Computed values

Formula	Space group	Case	Theory	Remark	Result
H-covered Si₀.₅Ge₀.₅(100) surface (2×1, 1 H on each dimer atom)	-	etch step (*Ge)2(*GeH)Si(OH) + H2O(g) → (*Ge)2Si(OH)2 + *GeH2 (H2O breaking the Si-Ge dimer bond), Si site with initial bond lengths Si-O 1.66 Å and Si-Ge 2.39, 2.39, 2.46 Å, breaking the 2.46 Å bond, 1.22 nm² cell	HSE06-D3(BJ)//r2SCAN+rVV10	r2SCAN+rVV10 missed its lab check on barriers; one random arrangement of the alloy	activation energy from the adsorbed state 1.29 eV
4H-SiC(112̄0) with an adlayer of H	-	neutral O atom on C's site, 1.07 nm² surface cell	r2SCAN+rVV10	-	change in the cell's outward dipole (with O in the top atomic layer, without that site's H, from the slab with O in the fifth atomic layer) 0.18 e Å
*CHCHCCH → *CHCCHC + *H over Rh(100)	-	-	optB88-vdW//rev-vdW-DF2	not checked against measurements	ΔE_rxn (species adsorbed separately) 0.21 eV
4H-CSi	P6₃mc	nearest-neighbor Cl_{C}–Hᵢ pair, C_h site, net magnetic moment 0 μB when the charge is 0 and 1 μB when it is -1	DFT (r2SCAN)	depends on the cell's size	configuration coordinate displacement ΔQ for the 0/-1 transition 1.45 amu^½ Å; ΔR_max between charge states 0 and -1 0.25 angstrom
monoclinic HfO₂	-	nearest-neighbor Al_{Hf}–S_{O} pair, charge 0, spin 1/2, on the O site with 3 Hf at a mean 2.08 Å, about C1 symmetry, nucleus: O with 3 Hf at 2.05 to 2.14 Å, 2.67 Å from the atom with the most spin	hybrid DFT (HSE06)	this charge is never the stable one	PAW-sphere p spin population of the atom 0.035 electrons
AlN	-	nearest-neighbor C_{N}–Li_{Al} pair, charge -2, spin 1/2, about C3v symmetry, nucleus: N with 4 Al at 1.87 to 1.94 Å, 2.95 Å from the atom with the most spin, mean of 3 alike	hybrid DFT (HSE06)	-	isotropic hyperfine parameter A_iso of ¹⁴N 8.12 MHz; ¹⁴N dipolar HFCC A_dip (A∥ = A_iso + 2A_dip) 1.83 MHz; ¹⁴N quadrupole coupling constant e²qQ/h 0.15 MHz; EFG asymmetry parameter η 0.74; Voronoi atomic spin population ρ 0.034 electrons; atomic s spin population ρ_s (PAW sphere) 0.003 electrons
rutile-structured SnO₂(110) after surface fluorination to 9.3 F/nm²	-	reaction Sn* + 4 F* + 4 Htfac(g) → Sn vacancy + Sn(tfac)4(g) + 4 HF(g) (tfac = trifluoroacetylacetonate) at a top Sn atom (originally bonded to 5 O and 1 F), surface unit cell of 1.29 nm²	ωB97M-V//r2SCAN+rVV10	r2SCAN+rVV10 missed its lab check on which materials etch; sensitive to the slab's thickness; the last uptake includes an O atom's return to its site	net reaction energy per atom removed 5.69 eV
amorphous SiO2 with one OH group to six Si (modelled as Si36O75H6)	-	reaction Si-O + H2S → Si-SH + H-O of one molecule with one Si-O bond, at one 1.61 Å bond picked as typical, with the attacked Si bonded to 4 O, and the leaving O to 2 Si at an angle of 156° to the bond	rev-vdW-DF2 on r2SCAN+rVV10 geometries	not checked against measurements; the glass is a bond-switching model	insertion energy of the intact molecule from the gas phase to a site beside the bond in the empty glass -0.13 eV